Simulation summary

Calculations on single Re atom on free-standing ML 1T-SnS<sub>2</sub> with a top-bottom S vacancy pair at the shortest possible separation with rev-vdW-DF2 on r2SCAN+rVV10 geometries (remark: the same calculation in r2SCAN+rVV10 missed its lab check; the top is a crossing of two electronic states) yield a transition-state energy for passing through the sheet, relative to an adatom on the pristine sheet of 0.72 eV. With PBE0-D3(BJ), we obtain for the gas-phase reaction BiH2(NMe2) → BiH3 + MeN=CH2 (remark: not checked against measurements) a heat of reaction at 298 K (ΔH, negative if exothermic) of 73.0 kJ/mol and a ΔS of reaction at T = 298 K and p = 1 bar of 147 J/(mol K). With r2SCAN-D4//ωB97X-D3(BJ), we obtain for the gas-phase dissociative electron attachment e⁻ + SbMe2(iPr) → SbMe(iPr)⁻ + CH3 (remark: not checked against measurements) a reaction threshold energy from thermochemistry at 0 K of 1.41 eV. Calculations on dissociative electron capture by gaseous MnO<sub>2</sub>F to give MnOF + O⁻ with PBE0-D3(BJ)//ωB97X-D3(BJ) (remark: not checked against measurements; a ground state's spin is unsure) yield a reaction threshold energy from thermochemistry at 0 K of 1.97 eV. With ωB97X-D3(BJ), we obtain for gaseous Pt(MeCp)Me⁺ (doublet, cation of: methyl(methylcyclopentadienyl)platinum) a Hirshfeld atomic charge of Pt of 0.55 e, a MeCp Hirshfeld charge of 0.48 e, a q<sub>Hirshfeld</sub>(CH₃) of -0.03 e, a net Hirshfeld spin population at the Pt site of 0.49, a Hirshfeld spin on the C₅H₄Me ligand of 0.46 and a Hirshfeld spin on the Me ligand of 0.05. With LAK, we obtain for Si substituting for Hf in a TaN(001)/monoclinic HfO<sub>2</sub>(001)/TaN(001) stack (2.5 Å from the outermost electrode layer at interface 1, site with 1 N + 6 O nearest neighbours, areal density 7.5×10¹³ cm⁻²) (remark: one site in one model; includes a wider rearrangement of the stack; only its sign was checked against measurements) a ΔΦ<sub>e</sub>, positive for increasing effective work function of 0.06 eV. With PBE0-D3(BJ)/SMD//B3LYP-D4, we obtain for hydrolytic cleavage of the indium–nitrogen bond of the InN model compound InCl<sub>2</sub>(H<sub>2</sub>O)-NH<sub>2</sub> by H<sub>3</sub>O⁺ in aqueous acid (hydrolysis in 1 M etchant with 3 extra explicit solvent waters) (remark: this method missed its lab check; includes the metal's uptake of water; the metal may hold too few waters) a free energy of the pre-reaction complex with respect to the isolated reactants at 25 °C of -25.9 kJ/mol, a Gibbs energy of the transition state relative to the separated reactants (In-N breaks and H transfer, 25 °C) of 33.2 kJ/mol and a G(product complex) − G(separated reactants) at 25 °C of -8.5 kJ/mol. Calculations on the first transition state in the aqueous oxidation of the Si-Si bond of Si(SiH3)(CH3)(OH)-SiH3 (a cluster model of silicon with carbon) by peracetic acid (3 further explicit waters, etchant at 1 mol/L, multistep oxidation; at this point: Si-O forms) with ωB97M-V/SMD//B3LYP-D4 yield a Wiberg bond order (WBO) of the silicon–silicon bond to the leaving group of 0.87, an IAO partial charge of the central Si of 0.92 e, an IAO charge on the leaving Si of 0.25 e and a forming-bond Si–O Wiberg index of 0.24. Calculations on the reaction of Mo(PF<sub>3</sub>)<sub>6</sub> gas with 6 H<sub>2</sub> gas to form solid molybdenum, 4 PF<sub>3</sub>(g), 2 PH<sub>3</sub>(g) and 6 HF(g) with optB88-vdW//rev-vdW-DF2 (remark: this method missed its lab check, putting depositions too far uphill) yield an E<sub>elec</sub>(products) − E<sub>elec</sub>(reactants) of 6.24 eV, a Gibbs reaction energy at 200 °C, all gases at 1 bar each of 1.84 eV, a Gibbs reaction energy at 300 °C, all gases at 1 bar each of 0.91 eV and a Gibbs reaction energy at 400 °C, all gases at 1 bar each of 0.00 eV. With PBEsol on r2SCAN geometries, we obtain for Na substituted at the Cu position in non-crystalline Cu<sub>50</sub>Ta<sub>50</sub> (site-averaged) (remark: the same calculation in r2SCAN missed its lab check; a learned potential made the glass; only 1 site gave a value; sites were chosen for an easy hop of the host's atom) a vacancy-mechanism activation energy referenced to Cu self-diffusion, ΔE<sub>m</sub> − E<sub>b</sub> with E<sub>b</sub> positive for attraction of -0.54 eV. With GGA-PBEsol, we obtain for Hf-doped SrTiO<sub>3</sub> perovskite (1 Hf replacing Ti per 4 f.u.) (pseudomorphic (001) film on SrVO<sub>3</sub>, P4 structure, pseudocubic setting a ≤ b, monodomain, 0 K, strain held fixed) (remark: the same calculation in r2SCAN+rVV10 missed its lab check; for one orientation of the dopants; the cell is polar, so this may be a frozen ferroelectric's response; r2SCAN+rVV10 missed a lab check of how strain shifts anatase's soft mode; omits the quantum motion that keeps real SrTiO3 non-polar) an out-of-plane polarization change ΔP<sub>⊥</sub> under a field of 1 MV/cm applied in the softer sense of 3.75 μC/cm2 and a stored energy density at an out-of-plane field of 1 MV/cm in the softer direction of 1.89 J/cm³. Calculations on a C atom (bonded to H and 2 C; C-C 1.41 Å; one of 3 alike) of intact adsorbed MgCp2 on amorphous Al<sub>2</sub>O<sub>3</sub> with a surface OH density of 7.2 nm⁻² (θ = 0.90 nm⁻²) with r2SCAN+rVV10 (remark: one small patch, and a learned potential made the glass; the surface is metastable, as it has a lower form; partly dissociated, with a bond stretched by over 18%; a bond of the surface opens) yield a C–H bond length of 1.08 angstrom and a height h above the top non-H atom of the adsorbate-free slab of 0.8 angstrom.